{"formula": "orthorhombic NiGe", "sg": "Pnma", "xc": "SG4", "average DOS within approximately ±0.4 eV of the Fermi level [states/eV per atom]": 0.328}
{"formula": "Sr₂Au₃CuGa₄", "sg": "C222", "xc": "DFT (r2SCAN)", "average DOS within approximately ±0.4 eV of the Fermi level [states/eV per atom]": 0.431}